Calculated properties

- Rh2AgSi in P4/mmm: MACE-MPA-0 (machine-learned potential) shear modulus (Hill average) 57.58 GPa, Young's modulus (Hill average) 153.0 GPa, elastic constant C11 276.9 GPa, elastic constant C12 107.9 GPa, elastic constant C13 109.3 GPa, elastic constant C33 171.8 GPa
- Rh8Pd in I4/mmm, neutral Pd-on-Rh antisite (next to 2 Pd and 10 Rh), 27-atom cell, Rh-rich: PET-MAD-S 1.6 (machine-learned potential) defect formation energy -0.02 eV
- vanadium digermanide in #139, (100)-oriented surface, 4.9 Å slab: hybrid DFT (HSE06) work function 4.68 eV
- Ge2STe in Pmc21, sheet, 1 layer: hybrid DFT (HSE06) theoretical band gap 1.40 eV
- barium rhodium bismuth nitride Ba₂RhBiN in #123, oxygen atom occupying a nitrogen lattice site, 1 out of 6: hybrid DFT (HSE06) density of states within about 0.4 eV of the Fermi level 0.264 states/eV per atom
- Y2Pd4Sn in R-3m: DFT (PBEsol) elastic constant C33 109.4 GPa, elastic constant C44 32.27 GPa, Poisson's ratio (Hill average) 0.374, longitudinal speed of sound in a polycrystal 4.114 km/s, transverse speed of sound in a polycrystal 1.847 km/s, elastic Debye temperature 230.7 K
- cerium silver germanide CeAgGe in #186, (112̄0)-oriented surface, 4.5 Å slab: DFT (PBEsol) surface energy 1.25 J/m2
- CoPt₃ intermetallic, (111)-cut slab, film thickness ~11 Å: HSE03 work function 5.26 eV
- Tl₂AgAsSe₄ in #1, lead atom occupying a silver lattice site, 1 out of 4: DFT (r2SCAN) substitution energy -0.02 eV
- NbRuNiAl intermetallic in #119, neutral missing aluminum atom, 32-atom host supercell, chemical potentials taken from the elemental phases: DFT (r2SCAN) defect formation energy 2.72 eV
- MoTa₃S₆Se₂ in #44, nitrogen atom occupying a sulfur lattice site (site 2 of 3), 1 out of 12: rVV10 density of states within about 0.4 eV of the Fermi level 0.494 states/eV per atom
- Fr2Ni3S4 in Fmmm, (110) surface, 5.1 Å film: HISS ionization energy 3.64 eV
- Y₂ZrCo₂ intermetallic in #71, (100)-oriented surface, 7.5 Å slab: DFT (r2SCAN) surface energy 1.43 J/m2
- FeN2 in Pnnm, P substituting for N, 1 in 16: rMS-RPBEl density of states within about 0.4 eV of the Fermi level 0.532 states/eV per atom, spin polarisation near the Fermi level -2.45 %, net spin moment of the cell 0.124 μB, largest spin moment on one atom 0.036 μB
- rubidium lithium silver bromide RbLiAg₂Br₄ in #23, neutral missing silver atom, supercell of 32 atoms: DFT (r2SCAN) mean outward shift of the defect site's first shell of neighbours 0.240 Å, largest shift of a host atom 0.430 Å
- L12 Pt₃Mg, neutral missing platinum atom, supercell of 32 atoms: DFT (r2SCAN) density of states within about 0.4 eV of the Fermi level 0.738 states/eV per atom